Within optB88-vdW//rev-vdW-DF2, cyclo[CH(O)CHCH2CH2CHCH]* + O* → cyclo[CH(O)CHCHCH2CHCH]* + OH* on Rh(100) (remark: not checked against measurements) is found to have an energy of reaction with all species adsorbed separately of -0.51 eV.